Mg3Zr (I-43m) by r2SCAN → calculated band gap 0.00 eV
half-Heusler ThNiSn by r2SCAN → net magnetization 0.00 μB/atom